Calculated properties

compound	symmetry	functional	ΔHf [eV/atom]
Lu4Hf3O12	P-1	r²SCAN+rVV10	-3.91
AgBi8Ga16S31	P1	r2SCAN meta-GGA	-0.66
Fe3Co2	R-3m	r2SCAN meta-GGA	-0.16
Y2O2Se	P-3m1	optB86b-vdW	-3.29
ZnIn2GeN4	I-42m	r²SCAN+rVV10	-0.23
Pd3Au13	C2/m	r2SCAN meta-GGA	-0.07
pseudobrookite Sc2TiO5	-	r2SCAN meta-GGA	-3.66
FeAl15Sb12As4	R3m	r²SCAN+rVV10	-0.25